At the the study of adsorption in BEEF-vdW (on RPBE's structures) level, a (001) slab of Ag₃Sb (silver antimonide) (Pmmn) shows a standard deviation of the hydrogen adsorption energy over the BEEF-vdW ensemble of 0.11 eV, a σ(E_ads) of OOH from the BEEF-vdW ensemble of 0.36 eV and a BEEF-vdW error estimate for the adsorption energy of H relative to that of OOH of 0.31 eV. At the the study of adsorption in BEEF-vdW (on RPBE's structures) level, the (11-20) surface of Fe4CoAl2 (R-3m) shows a standard deviation of the hydrogen adsorption energy over the BEEF-vdW ensemble of 0.07 eV, a standard deviation of the nitrogen adsorption energy over the BEEF-vdW ensemble of 0.26 eV and a BEEF-vdW ensemble uncertainty in the adsorption energy difference between H and N of 0.22 eV. At the the study of adsorption in BEEF-vdW (on RPBE's structures) level, a (100) slab of Ca-Ni-Pd compound Ca₃NiPd (P2₁/m) shows a standard deviation of the hydrogen adsorption energy over the BEEF-vdW ensemble of 0.18 eV, a σ(E_ads) of CO from the BEEF-vdW ensemble of 0.36 eV and a BEEF-vdW error estimate for the adsorption energy of H relative to that of CO of 0.22 eV. According to the study of adsorption in BEEF-vdW (on RPBE's structures), the (301) surface of VPt8 (I4/mmm) has a standard deviation of the hydrogen adsorption energy over the BEEF-vdW ensemble of 0.07 eV, a standard deviation of the sulfur adsorption energy over the BEEF-vdW ensemble of 0.17 eV and a BEEF-vdW ensemble uncertainty in the adsorption energy difference between H and S of 0.15 eV. At the the study of adsorption in BEEF-vdW (on RPBE's structures) level, a (100) slab of Hf₂Ta₃Ge₄ (hafnium tantalum germanide) (P2₁/c) shows a standard deviation of the hydrogen adsorption energy over the BEEF-vdW ensemble of 0.13 eV. At the the study of adsorption in BEEF-vdW (on RPBE's structures) level, a (001) slab of Ti₂CN (P4/mmm) shows a standard deviation of the hydrogen adsorption energy over the BEEF-vdW ensemble of 0.11 eV, a σ(E_ads) of OH from the BEEF-vdW ensemble of 0.27 eV and a BEEF-vdW error estimate for the adsorption energy of H relative to that of OH of 0.34 eV. At the the study of adsorption in BEEF-vdW (on RPBE's structures) level, the (001) surface of LaCo2Ge2 (I4/mmm) shows a standard deviation of the hydrogen adsorption energy over the BEEF-vdW ensemble of 0.08 eV. At the the study of adsorption in BEEF-vdW (on RPBE's structures) level, a (001) slab of Nb₃Te₂ (niobium telluride) (I4/mmm) (slab: large) shows a standard deviation of the hydrogen adsorption energy over the BEEF-vdW ensemble of 0.13 eV. According to the study of adsorption in BEEF-vdW (on RPBE's structures), a (001) slab of stannite Cu₂HgSiTe₄ (I4̄2m) has a standard deviation of the hydrogen adsorption energy over the BEEF-vdW ensemble of 0.11 eV. According to the study of adsorption in BEEF-vdW (on RPBE's structures), a (010) slab of MoAlB MAB phase has a standard deviation of the hydrogen adsorption energy over the BEEF-vdW ensemble of 0.14 eV, a σ(E_ads) of CO from the BEEF-vdW ensemble of 0.30 eV and a BEEF-vdW error estimate for the adsorption energy of H relative to that of CO of 0.25 eV. At the the study of adsorption in BEEF-vdW (on RPBE's structures) level, a (001) slab of Zr-Be-Zn compound Zr₂Be₂Zn (Cmmm) (slab: large) shows a standard deviation of the hydrogen adsorption energy over the BEEF-vdW ensemble of 0.09 eV. At the the study of adsorption in BEEF-vdW (on RPBE's structures) level, a (112) slab of CeSi₂ (cerium silicide) (I4₁/amd) shows a standard deviation of the hydrogen adsorption energy over the BEEF-vdW ensemble of 0.06 eV, a σ(E_ads) of CO from the BEEF-vdW ensemble of 0.15 eV and a BEEF-vdW error estimate for the adsorption energy of H relative to that of CO of 0.10 eV.